DFT results

Compound  Space group  Method  Refractive index n (λ → ∞)  High-frequency dielectric constant ε∞  Optical constant n at 589 nm  Δn (long-wavelength limit)  Δn at 589 nm  E_onset (direct absorption, α = 1/μm) [eV]
Ge7Si9  P1  r2SCAN shifted to the HSE06 gap  3.50  12.2  4.10  0.005  0.013  2.27